{"compound": "Nb2V2W", "space_group": "Cmcm, #63", "method": "DFT (r2SCAN)", "formation energy [eV/atom]": 0.0}
{"compound": "Ag2RuF6", "space_group": "P4_2/mnm, #136", "method": "DFT (r2SCAN)", "formation energy [eV/atom]": -1.7}
{"compound": "C28H46Pb", "space_group": "P-1, #2", "method": "r2SCAN+rVV10", "formation energy [eV/atom]": -0.1}
{"compound": "PbPd2Pa2S6", "space_group": "P-1, #2", "method": "DFT (r2SCAN)", "formation energy [eV/atom]": -1.3}